Task: estimate the r2SCAN meta-GGA result for interstitial O in amorphous Ga-Zn-O with an Ga/Zn atomic ratio of 1/1 (charge -2, as an oxide ion, with O bonded to Ga at 1.97 Å, Zn at 1.97 Å, Ga at 2.09 Å, Ga at 2.17 Å) (remark: a learned potential made the glass).
Answer: maximum harmonic wavenumber ν̃_max of the defect atoms, host held fixed 519 cm-1 and Bader effective charge of that O -1.33 e

Task: estimate the r2SCAN meta-GGA result for a Zn atom (bonded to 4 O; 2.44 Å from the defect) at interstitial H (charge +1; as a hydroxyl; nearest metals Ga at 2.3 Å, Zn at 2.4 Å, Ga at 2.5 Å, Zn at 2.7 Å and Ga at 2.9 Å) in a-InGaZnO (In:Ga:Zn = 1:2:1) (remark: such values missed their lab check; a learned potential made the glass).
Answer: nuclear quadrupole coupling constant C_Q of ⁶⁷Zn 21.5 MHz and η (EFG) 0.47

Task: estimate the HSE06 on r²SCAN geometries result for an In atom (bonded to 6 O; 3.84 Å from the defect) at an O vacancy holding one H (charge -1; as H on metal; the missing O was bonded to 3 In; nearest metals Ga at 1.6 Å, In at 2.1 Å, In at 2.1 Å, In at 2.2 Å and In at 3.9 Å) in a-InGaZnO (In:Ga:Zn = 10:1:1) (remark: such values missed their lab check, which had only other elements; a learned potential made the glass; it may ionize in a larger cell; metals trap two of the electrons, and in HSE06 such forms are almost never as stable as charge +1).
Answer: C_Q (e²qQ/h) of ¹¹⁵In 183 MHz

Task: estimate the B2GP-PLYP-D3(BJ)//ωB97X-D3(BJ) result for gaseous YH (name: yttrium monohydride) (remark: not checked against measurements; spin-contaminated).
Answer: EA_vert 0.11 eV, adiabatic electron affinity 0.17 eV and vertical detachment energy (VDE) of the anion 0.21 eV

Task: estimate the transition-state theory with Eckart tunneling on PW6B95-D3(BJ)//ωB97X-D3(BJ) result for ligand exchange between TaCl5 and SiH3N(CH3)2 to give Ta(N(CH3)2)Cl4 and SiH3Cl in the gas phase (remark: not checked against measurements).
Answer: log10 of the high-pressure-limit rate constant (cm³ molecule⁻¹ s⁻¹) at 100 °C -17.6, log10 of the high-pressure-limit rate constant (cm³ molecule⁻¹ s⁻¹) at 200 °C -17.3, log10 of the high-pressure-limit rate constant (cm³ molecule⁻¹ s⁻¹) at 300 °C -17.0 and log10 of the high-pressure-limit rate constant (cm³ molecule⁻¹ s⁻¹) at 400 °C -16.8

Q: What does r²SCAN ΔSCF on r²SCAN+rVV10 geometries give for an N atom (in C6H18HfN3; bonded to 2 C and Hf; one of 3 alike) of the adsorbed product of the step Si-H* + Hf(NMe2)4 → Si-Hf(NMe2)3* + HNMe2 on Si-face 4H-SiC(0001) with 1 ML of H in on-top sites (coverage 1.02 × 10¹⁴ cm⁻²) (remark: its lab check passed, but had no case like this; the product may have lower forms)?
A: The N 1s BE (vs. E_vac of the adsorbate-free surface, one-point calibration to experiment) is 403.26 eV.

Task: estimate the PBEsol ΔSCF on r²SCAN+rVV10 geometries result for a surface Si atom (bonded to 3 N, and to Cl of the adsorbate; 0.2 Å below the adsorbate-free surface's top heavy atom) beside reacted SiH2Cl2 (split into ClH2Si (on N and Si) and Cl (on Si)) on bare β-Si3N4 (0001) surface (coverage 0.67 × 10¹⁴ cm⁻²) (remark: its lab check passed, but had no case like this; the surface is metastable, as it has a lower form; other products may be lower).
Answer: Si 2p3/2 BE (vs. E_vac of the adsorbate-free surface, one-point calibration to experiment) 107.82 eV and ΔBE(Si 2p3/2) vs. the substrate peak 1.09 eV

Task: estimate the DFT-LDA result for B3-type Al0.67Sc0.33N:Si with cation-site occupancies of 18.8% Si and 6.25% compensating vacancies (zero stress, one Al20Sc16Si9N48 special quasirandom structure (SQS)) (remark: the same calculation in HSE06 missed its lab check).
Answer: calculated band gap (counting any defect levels) 1.6 eV

Task: estimate the r2SCAN meta-GGA result for charge-compensated Gd/Ga co-doped polar orthorhombic Hf0.5Zr0.5O2 (Pca2_1) with Gd on 3.12% and Ga on 3.12% of cation sites and vacancies on 1.56% of O sites (zero pressure, single Hf15Zr15GdGaO63 SQS realization, uniform (no nucleation or domain walls) switching via Pbcm with through-plane O displacement past the cations) (remark: not checked against measurements).
Answer: ferroelectric switching barrier 146.7 meV per formula unit, energy of the polarization-reversed state with respect to the starting state, for a fixed dopant arrangement 6.5 meV per formula unit and c-axis spontaneous polarization, half the polarization change on switching 69.2 μC/cm²

Task: estimate the PBEsol (partly with r²SCAN force constants) + T-matrix and Boltzmann transport result for Ir on Al's site in wurtzite AlN in P63mc (charge +2, no free-carrier scattering, averaged over directions) (remark: the same calculation in r2SCAN missed its lab check on dopants that give free carriers; the defect's scattering is probably a little low; from a small supercell, whose images affect the defect strongly).
Answer: defect concentration at which κ_latt(300 K) is 10% below its defect-free value 1.3e+18 per cm³ and defect concentration at which κ_latt(300 K) is 50% below its defect-free value 3e+19 per cm³

Task: estimate the RPBE//r²SCAN+rVV10 result for the reaction Ti* + 4 F* + HCl(g) → Ti vacancy + TiF3Cl(g) + HF(g) at a top Ti atom (originally bonded to 4 O and 2 F) on anatase TiO2(101) covered with 10.3 F per nm² (in-plane supercell area: 1.16 nm2) (remark: r2SCAN+rVV10 missed its lab check on which materials etch).
Answer: ΔE_rxn per atom removed (overall reaction) 1.42 eV

Task: estimate the HSE06 on r²SCAN+rVV10 geometries result for a 5-layer stack of BN in Ab Bc Ca Bc Ab stacking (sites lettered from the bottom, anions in capitals) (remark: not checked against measurements).
Answer: calculated band gap 5.5 eV